Simulation summary

When MgSe2 (Pnnm) is calculated with PBEsol, the calculated smallest valence-to-conduction band gap at the same k-point is 1.148 eV.